DFT results

* V_O + N near the interface of a-HfO2 on a-In2O3, distance from interface 1 into the amorphous HfO2: 5.4 Å: r2SCAN meta-GGA (remark: one site in one model; the passivant doesn't stay bonded at the defect; the defect moves or rebonds away from this site; a nearby site is lower; a lower state of another sort isn't counted; includes a wider rearrangement of the stack; an unsure charge correction; the same calculation in HSE06 missed its lab check) (+5/+4) charge transition level above the VBM of amorphous In2O3 0.71 eV